DFT results

intermetallic TiIr2Zn [Fm-3m], (210)-oriented surface by DFT (r2SCAN) -> E_surf 2.71 J/m^2
Li6Cd5SnSb4 [P1], (130) surface by r2SCAN+rVV10 -> E_surf 0.60 J/m^2
Sn3Ge5Si2O20 [P2], (150)-oriented surface by DFT (r2SCAN) -> E_surf 1.37 J/m^2
AlGa7Sb4As4 [Pm], (412)-oriented surface by r2SCAN+rVV10 -> E_surf 0.75 J/m^2